First-principles data

compound, symmetry, system, theory, remark, result, observed
ScNi3B2, P6/mmm, -, PBEsol, -, mean density of states in a window of roughly ±0.4 eV centred on EF 0.649 states/eV per atom; highest zone-center phonon frequency of the computed cell 687.6 cm⁻¹, -
InAu2Sb, Pm, +0.75% uniaxial strain along [010], r2SCAN, -, lattice constant a 4.128 angstrom; b lattice parameter 3.957 angstrom; cell parameter along the c axis 5.578 angstrom; calculated density 11.81 g cm⁻³; mean nearest-neighbor separation 2.804 angstrom; shortest Sb–X distance (X in the first shell) 2.809 angstrom, -
LaAuZn2Ge, "Fmm2, no. 42", -, GAM, -, volume per atom 21.5 Å^3/atom, -
Zn3GaN4, "P-43m, no. 215", -, PET-OMAD-S (machine-learned potential), -, heat of formation 0.25 eV/atom, -
CoCuTi2, "Imm2, no. 44", -, PBEsol, -, mean density of states in a window of roughly ±0.2 eV centred on EF 0.916 states/eV per atom; mean Fermi velocity ⟨vF⟩ 2.068 10⁵ m/s; polycrystalline shear modulus in the Voigt-Reuss-Hill approximation 31.98 GPa; isotropic Young's modulus in the Voigt–Reuss–Hill (VRH) scheme 89.91 GPa; ν_VRH 0.406; longitudinal sound velocity vl (polycrystalline) 5.441 km s⁻¹, -
Ca2YS3, "P-3m1, no. 164", -1.5% uniaxial strain along [0001], r2SCAN, without LO-TO splitting, ω_max(Γ) 311 cm⁻¹, -
Zr2MoPd, Fm-3m, -, HSE06, doubtful, mean Fermi velocity ⟨vF⟩ 4.362 10⁵ m/s, -
CuSnF6, P-1, -4.5% uniaxial strain along [010], MN15, -, net magnetic moment μ 0.12 μB per atom, -
HfVSi2O7, C2, at 1.5 GPa, HSE06, -, lattice constant a 6.510 angstrom; b lattice parameter 8.490 angstrom; cell parameter along the c axis 4.702 angstrom; calculated density 5.196 g cm⁻³; mean nearest-neighbor separation 1.704 angstrom; shortest Si–X distance (X in the first shell) 1.599 angstrom, -
Cs2PbS2O8, "R-3m, no. 166", -, mBJ, -, electron effective mass m* 1.55 m_0, -
Cd3SnSe4, "I-42m, no. 121", -2% uniaxial strain along [100], HSE06, -, min. optical phonon freq. at Γ (imag. as negative) 36.04 cm⁻¹, -
IrO2, P42/mnm, +1% uniaxial strain along [110], SCAN, -, calculated Eg 0.00 eV, "unstrained IrO2 (rutile, P42/mnm): band gap 0 eV (metallic, no gap)"
TiCo2Pt, "P4/mmm, no. 123", -, mBEEF, doubtful, volume per atom 12.8 Å^3/atom, -
stannite Cu2CdSnSe4, I-42m, -1.2% biaxial strain in the (100) plane, r2SCAN, -, strain energy Es 1.337 meV per atom; direction-averaged in-plane stress σip (positive for tension) -0.741 GPa, -
NaAsCO, R-3, -, PBEsol, -, heat of formation -0.04 eV/atom, -
BaGe2Si2, P-3m1, -, HISS+SOC, -, mean density of states in a window of roughly ±0.2 eV centred on EF 0.235 states/eV per atom, -
Sr3CaO4, Pm-3m, +1% uniaxial strain along [001], PBEsol, without LO-TO splitting, ω_max(Γ) 340 cm⁻¹, -
KBiZr2O6, P4mm, on the lattice of KBiTi2O6, r2SCAN, -, "mean nearest-neighbor separation 2.064 angstrom; ⟨dNN⟩ (Zr site, 5-fold coordination) 1.982 angstrom", -
ordered Mg0.75Cd0.25O, "Pmm2, no. 25", -, PBEsol, -, min. optical phonon freq. at Γ (imag. as negative) 67.02 cm⁻¹, -
SrAgLaIn, "P4mm, no. 99", on the lattice of SrMgLaIn, optB88-vdW, doubtful, mean Fermi velocity ⟨vF⟩ 2.794 10⁵ m/s, -
YMgRh2Ge2, "P-3m1, no. 164", -, r2SCAN+SOC, -, mean density of states in a window of roughly ±0.2 eV centred on EF 0.407 states/eV per atom, -
MgCdZn4Te6, Pmm2, -, AM05, doubtful: it includes the strain energy of another functional's geometry, heat of formation -0.47 eV/atom, -
SrAuCuSi2, I-4m2, -0.8% uniaxial strain along [001], PET-OMAD-S (machine-learned potential), -, min. optical phonon freq. at Γ (imag. as negative) 66.98 cm⁻¹, -
ordered MgS0.25Se0.75, "Pm-3m, no. 221", +1.6% uniaxial strain along [110], PBEsol, without LO-TO splitting, ω_max(Γ) 248 cm⁻¹, -